Computed values

single La interstitial in borosilicate glass containing four B per 15 Si atoms, ground-state site in each structural model, averaged over models by DFT (r2SCAN) (remark: not checked against measurements; the glass is a bond-switching model) → (3+/1+) defect level above the top of the valence band 2.18 eV, (1+/0) defect level above the top of the valence band 4.73 eV
a-SiO2 with 1.4 free OH/nm², reaction Si* + CH3SH(g) → Si(SCH3)* + H* (on O) at a top Si atom (originally bonded to 4 O), 1.45 nm² surface cell by rev-vdW-DF2//r2SCAN+rVV10 (remark: not checked against measurements; a state may be metastable; another Si also takes a fifth neighbour, which the equation doesn't show; one patch of a glass that a learned potential made; the site is in a strained three-membered ring; the surface is metastable, as it has a lower form) → ΔE of ligand uptake -1.12 eV
aluminum nitride AlN, As at the Al position, charge state -1, 1 unpaired electron, free-carrier scattering neglected, defect concentration 1 × 10²⁰ cm⁻³ by PBEsol (partly with r2SCAN force constants) + T-matrix and Boltzmann transport (remark: the same calculation in r2SCAN missed its lab check on dopants that give free carriers; the defect's scattering is probably a little low; leaves out scattering by the defect's spin or reorientation; from a small supercell, whose images affect the defect strongly) → average phonon-defect scattering rate at 2 THz due to force-constant changes only 2.2 ns⁻¹, average phonon-defect scattering rate at 3 THz due to force-constant changes only 24 ns⁻¹, average phonon-defect scattering rate at 4 THz due to force-constant changes only 180 ns⁻¹, average phonon-defect scattering rate at 6 THz due to force-constant changes only 160 ns⁻¹, average phonon-defect scattering rate at 8 THz due to force-constant changes only 140 ns⁻¹, average phonon-defect scattering rate at 12 THz due to force-constant changes only 130 ns⁻¹
anatase TiO2 (101) (bulk I41/amd, free-standing slab, 4 cation layers), 2×1 cell, 3 O replaced by 2 N, done 1 times on each face per 39 Å² by r2SCAN+rVV10 (remark: not checked against measurements; the k-mesh can miss a band edge) → average bulk-based EA of the two surfaces 4.24 eV
the aqueous cleavage of the Si-Si bond of Si(OH)-Si at a corner of a ten-atom cage cut from silicon and capped with H, as on a (111) face (a cluster model of silicon) by F⁻ with NH4⁺, 3 further explicit waters, etchant at 1 mol/L, its parts already together, associative path by PBE0-D3(BJ)/SMD//B3LYP-D4 (remark: this method missed its lab check) → relative Gibbs energy of the pre-reactive complex (25 °C, separated reactants as zero) 11.0 kJ/mol, ΔG‡(TS1) vs. separated reactants (Si–F formation, 25 °C) 55.6 kJ/mol, ΔG of the first intermediate (adduct) vs. separated reactants at 25 °C 41.1 kJ/mol, free energy of intermediate 2, with the bond cleaved and a new group on the centre, relative to the isolated reactants at 25 °C 49.2 kJ/mol, G_rel of the 3rd TS (H transfer, T = 25 °C, zero at separated reactants) 69.4 kJ/mol, Gibbs free energy change from the separated reactants to the product complex at 25 °C -27.2 kJ/mol
CH3OH* → CH2OH* + H* on Ru(0001) precovered with 11.8 F/nm², surface cell area 1.02 nm² by rev-vdW-DF2 (remark: the barrier may be too high, as the path starts above the reactants' lowest state) → r(C···H) of the scissile bond in the transition structure 1.73 angstrom, magnitude of the imaginary vibrational wavenumber at the saddle point, slab kept rigid 657 cm^-1, q_Bader(ads) at the TS 0.19 e, ZPVE correction to the forward barrier height -0.17 eV
m-ZrO2, Os at the Zr position, charge 0, spin 1, about C1 symmetry, nucleus: Zr with 7 O at 2.04 to 2.31 Å, 3.41 Å from the atom with the most spin by PBEsol on HSE06 geometries (remark: hardly checked against measurements for such a metal; the isotropic part is numerically unsure by about 3 MHz; the isotropic part lacks core polarization) → isotropic ⁹¹Zr HFCC -7.61 MHz
Al replacing Zr near the interface of an amorphous ZrO2 layer on amorphous Al2O3, a-ZrO2 side, 2.7 Å from interface 1, site with 8 O nearest neighbors by DFT (r2SCAN) (remark: one site in one model; includes a wider rearrangement of the stack; involves a charge at which the stack's own anions bond to each other; not converged with the cell's size; the same calculation in HSE06 missed its lab check) → U_eff (q = 0) -0.52 eV
the gas-phase protolysis Mo(OH)2F4 + H2O → Mo(OH)3F3 + HF by transition-state theory with Eckart tunneling on PBE0-D3(BJ)//ωB97X-D3(BJ) (remark: the same calculation in ωB97M-V missed its lab check on rates) → common logarithm of the high-pressure limiting rate coefficient in cm³ molecule⁻¹ s⁻¹ at 100 °C -21.2, common logarithm of the high-pressure limiting rate coefficient in cm³ molecule⁻¹ s⁻¹ at 200 °C -19.8, common logarithm of the high-pressure limiting rate coefficient in cm³ molecule⁻¹ s⁻¹ at 300 °C -18.8, common logarithm of the high-pressure limiting rate coefficient in cm³ molecule⁻¹ s⁻¹ at 400 °C -18.1
c-BN, migration of the Mo interstitial, path: the lowest for long-range travel, charge +2 by DFT-PBEsol (remark: a rival form or path lies close; not checked against measurements) → minimum eigenvalue of ΔP_ij = P_ij(saddle) − ⟨P_ij(ground state)⟩, averaged over orientations, P being the elastic dipole tensor (positive for expansion) -23.8 eV, intermediate principal value of the saddle-point elastic dipole tensor relative to the orientation-averaged ground state (positive = expansive) -4.9 eV, highest principal value of the activation elastic dipole tensor (saddle point minus orientation-averaged ground state, positive for expansion) 4.2 eV
rutile SnO2, C at the O position, charge +3, spin 1/2, about C1 symmetry, nucleus: Sn with 6 O at 1.98 to 2.29 Å, 3.16 Å from the atom with the most spin by PBEsol on HSE06 geometries (remark: this charge is never the stable one; a lower, rearranged state exists; the isotropic part lacks core polarization) → ¹¹⁹Sn isotropic hyperfine parameter -95.2 MHz, ¹¹⁹Sn dipolar hyperfine coupling T (A∥ = a_iso + 2T) -6.88 MHz
bare (110)-oriented Mo, band of the C-H stretch of CH3 bonded to Mo and Si (the 3rd highest in wavenumber of 3 such; one mode per cell) at the reacting site after the step SiHMe3 → SiMe3* + H*, cell area 1.1 nm² by rev-vdW-DF2 (remark: such values missed their lab check in r2SCAN+rVV10; the product may have lower forms) → harmonic normal-mode frequency 2513 cm^-1
bare α-Al2O3(0001), C atom (bonded to 2 C and 2 Co) of intact adsorbed dicobalt hexacarbonyl tert-butylacetylene, coverage 0.73 per nm² by r2SCAN+rVV10 (remark: a bond of the surface opens) → C-C bond length (min) 1.36 angstrom, maximum C–C bond length 1.50 angstrom, distance from C to its nearest bonded Co neighbour 1.90 angstrom, largest bonded C–Co distance 2.05 angstrom, Δz above the uppermost heavy atom of the adsorbate-free surface 3.8 angstrom
surface reaction Al(C2H5)2(ads) + RuF5(ads) → Al(C2H5)2F(ads) + RuF4(ads) on Al/Ru-terminated RuAl(110) by RPBE//rev-vdW-DF2 (remark: this method puts whole depositions too far uphill) → ΔE of reaction with adsorbates at infinite separation -1.37 eV
hexagonal niobium boride NbB2 [P6/mmm], vacancy-mediated Mn diffusion, substitutional on the Nb site, paired with V_Nb by RPBE on r2SCAN geometries → local magnetic moment on Mn in the transition state 2.19 Bohr magnetons
a single Sn adatom on bare WC(0001), ending in W by rev-vdW-DF2 (remark: the same calculation in r2SCAN+rVV10 missed its lab check on metal adatoms) → energy change on adsorbing an isolated atom on the surface (negative if bound) -4.069 eV
Pt(111) (clean surface), ordered monolayer of the phosphonic acid C11H26NO3P (R-PO(OH)2 → RPO3H* + ½ H2, R = 11-aminoundecyl), Γ = 4.28 molecules nm⁻², 2/cell by optB88-vdW on rev-vdW-DF2 geometries (remark: this kind of calculation missed its lab check; such changes were mostly too negative; noisy by about 0.05 eV) → work function difference (coated minus uncoated) -2.83 eV
Si2H6* → 2 SiH3* on F-precovered Ir(211) (12.8 F/nm²), surface cell area 1.09 nm² by rev-vdW-DF2 (remark: not checked against measurements; the layer rearranges into a higher form than its reference, and a lower one may exist; a pose with a barely broken bond is lower; an adsorbed state may be short-lived; it may split as it lands) → ΔE of reaction with adsorbates at infinite separation -1.42 eV
Al2O3/4H-SiC(0001), O atom (bonded to 3 Al at 1.77 to 1.81 Å; 4.1 Å from the defect's centre; 4.4 Å into the amorphous Al2O3 from the interface at the C face (000-1) of 4H-SiC) at an O vacancy (charge +2; 2.1 Å into the amorphous Al2O3 from the interface at the C face (000-1) of 4H-SiC) in a stack by PBEsol ΔSCF on HSE06 geometries (remark: atoms' shifts narrowly missed their lab check; one small model of the interface; includes a wider rearrangement of the stack) → O 1s chemical shift from the average binding energy in the bulk-like region of the amorphous Al2O3 in the absence of the defect 0.97 eV, O 1s core-level shift in the initial-state approximation, relative to the average for atoms inside the amorphous Al2O3 in the absence of the defect 1.02 eV, core-hole relaxation contribution to the O 1s chemical shift vs. the defect-free a-Al2O3 interior average -0.05 eV
a-Al2O3/(-201) β-Ga2O3 heterostructure, interstitial H (charge +1; 0.1 Å into the amorphous Al2O3 from the interface; nearest its centre are H at 0.0 Å, O at 1.0 Å and O at 2.1 Å) in a stack by PBEsol on HSE06 geometries (remark: atoms' shifts narrowly missed their lab check; one small model of the interface; the glass has partly ordered) → initial-state contribution to the defect-induced O 1s binding-energy shift of an atom 1.0 Å from the defect's center 2.00 eV, initial-state contribution to the defect-induced O 1s binding-energy shift of an atom 2.1 Å from the defect's center 0.77 eV, initial-state contribution to the defect-induced Ga 2p binding-energy shift of an atom 2.3 Å from the defect's center 0.72 eV, initial-state contribution to the defect-induced Ga 2p binding-energy shift of an atom 2.4 Å from the defect's center 0.54 eV, initial-state contribution to the defect-induced Ga 2p binding-energy shift of an atom 2.5 Å from the defect's center 0.72 eV, initial-state ΔBE(O 1s) due to the defect (single atom, lower ΔBE of 2 site types 2.7 Å from defect center) 0.36 eV
F-43m phase of BP with Be-for-B substitution at 6.25% of the B positions (doping level 2.7×10²¹ cm⁻³), periodically repeated neutral dopants, lattice constants fixed at the undoped r2SCAN values, no SOC by DFT (r2SCAN) (remark: the same calculation in HSE06 missed its lab check) → theoretical bandgap shift of the undoped host with the same number of holes and a uniform compensating background 0.039 eV, optical mass of the pristine host at the same hole density with compensating jellium 0.448 m_0, unscreened plasma energy E_p of the host crystal with the same hole density compensated by jellium instead of dopant ions 2.87 eV
low-density non-crystalline InGaZnO4 (mass density 5.53 g/cm³), O atom (bonded to 1 In, 1 Ga and 1 Zn; 3.32 Å from the defect) at an O vacancy (charge 0; the missing O was bonded to 2 In and 2 Ga; nearest metals Ga at 1.8 Å, In at 1.9 Å, Ga at 2.4 Å, In at 2.6 Å and Ga at 3.4 Å) by DFT (r2SCAN) (remark: such values missed their lab check; a learned potential made the glass) → ¹⁷O C_Q 5.33 MHz, quadrupolar asymmetry parameter η_Q 0.43
bare β-Ga2O3(010), ordered monolayer of the thiol C18H38S (R-SH → RS* + H*, R = octadecyl, H* on a surface anion), 2.91 molecules per nm², 2 per cell by rev-vdW-DF2 (remark: this kind of calculation missed its lab check; such changes were mostly too negative) → ΔWF upon coating (vacuum-level offset, band bending not included) -1.07 eV
reaction CoCp2* → Co(Cp)* + (Cp)* on Co/Si-terminated CoSi(100) precovered with 6.4 Cl per nm², surface cell area 1.56 nm² by r2SCAN+rVV10//rev-vdW-DF2 (remark: the same calculation in rev-vdW-DF2 missed its lab check on clean surfaces' barriers; includes a transfer of charge that depends on the cell, and is probably overstated; the energy of spin polarization is rev-vdW-DF2's; DFT didn't follow the whole path; the slab's lower magnetic state isn't used; may be off by tenths of an eV, from the treatment of spin) → forward activation barrier from the adsorbed reactant 2.53 eV
cubic Al [Fm-3m], cleavage through a sheet of Nb on Al sites in the (111) plane, 1 Nb per 4 primitive in-plane unit cells (planar density 3.63 × 10¹⁴ cm⁻²), electrically neutral cell, fracture plane between layers 2.30 Å apart, Nb inside the crystal before fracture by DFT (r2SCAN) (remark: estimated from the stress that remains) → elongation along the sheet normal 0.10 angstrom
In-Ga-O in the amorphous phase (In:Ga at. ratio 1:2), O atom (bonded to 1 In and 2 Ga; 3.74 Å from the defect) at interstitial H (charge -1; as H on metal; nearest metals Ga at 1.7 Å, In at 1.9 Å, In at 2.4 Å, Ga at 2.9 Å and Ga at 3.4 Å) by DFT (r2SCAN) (remark: not checked against measurements; a learned potential made the glass; usually not the lowest form at this charge; without the cell's charged background, about 0.2 eV higher per unit of positive charge; with the core hole its sign may differ) → initial-state O 1s core-level shift (CLS) from the mean O binding energy in the defect-free film -0.26 eV, defect-induced initial-state shift in the O 1s binding energy of the same atom -0.13 eV
adlayer of CO on Al-terminated D023-ZrAl3(110), surface cell area 1.47 nm² by optB88-vdW//rev-vdW-DF2 (remark: not checked against measurements) → average E_ads at 12.2 adsorbates/nm², negative for exothermic adsorption -0.72 eV
a Si dangling bond (backed by three O) near the interface of SiO2 on Si(001), 3.1 Å into the amorphous SiO2 from interface 1, total charge 0, reaction: Si-H + H2O → Si-OH + H2 by HISS (remark: one path at one site in one model; not checked against measurements) → forward activation energy 1.86 eV, reverse reaction barrier 2.60 eV, reaction energy -0.74 eV
Nb at the Σ5 (001) twist GB in fcc Rh, substituted for Rh where the boundary is most open, one solute atom per 0.72 nm² of grain boundary by DFT (r2SCAN) (remark: this method missed its lab check) → solute segregation energy, referenced to a substitutional site in bulk Rh (negative values favour segregation) -0.01 eV
unsupported 6-cation-layer Hf0.5Zr0.5O2 (001) slab cleaved from the monoclinic P21/c phase, Hf and Zr in alternate planes, 2×1 cell, bare, doped with 1 Ti for Hf per 53 Å² cell, dopants in the outermost cation layer at the face with the lower vacuum level before doping by r2SCAN on r2SCAN+rVV10 geometries (remark: the same calculation in r2SCAN+rVV10 missed its lab check; includes a lasting rearrangement of the host) → ΔE_seg(Ti) referenced to the slab centre (favourable if < 0) -0.803 eV per Ti
amorphous In-Ga-Zn oxide (In:Ga:Zn = 5:1:6), O atom (of those within 4 Å) whose 1s level changes most at an O vacancy (charge +2) by LAK ΔSCF on r2SCAN geometries (remark: not checked against measurements; a learned potential made the glass; without the cell's charged background, about 0.2 eV higher per unit of positive charge; some sites aren't minima in HSE06; some sites include a lasting rearrangement of the glass) → O 1s core-level shift (CLS) averaged over 28 sites and referenced to the mean O binding energy in the defect-free film 0.43 eV, lowest of 28 site-resolved oxygen 1s binding-energy shifts, with the oxygen mean in the defect-free film taken as zero -0.91 eV, O 1s core-level shift (CLS) from the mean O 1s BE of the defect-free film, maximum across 28 sites 1.35 eV, average O 1s binding energy of the 3 sites bonded to 2 In and 1 Zn minus the average for O in the defect-free film 0.16 eV, avg. ΔBE(O 1s) (3 sites bonded to 4 In, vs. mean O BE of the defect-free film) 0.40 eV, O 1s core-level shift (CLS) averaged over the 5 sites with 1 In, 1 Ga and 2 Zn as bonded neighbours, referenced to the mean O binding energy in the defect-free film 0.68 eV
OH⁻-induced splitting of ZrF3-OZr(OH)3 (ZrO2 model cluster) at its Zr–O bond under aqueous conditions, hydrolysis reaction, 3 additional explicit waters, etchant concentration 1 mol/L by PBE0-D3(BJ)/SMD//B3LYP-D4 (remark: this method missed its lab check; includes the metal's uptake of water; the metal may hold too few waters; forms with a further bridge, which can be much lower, were left out) → relative Gibbs energy of the pre-reactive complex (25 °C, separated reactants as zero) -131.7 kJ/mol, transition-state Gibbs energy with respect to the separated reactants (Zr–O scission, 25 °C) -75.2 kJ/mol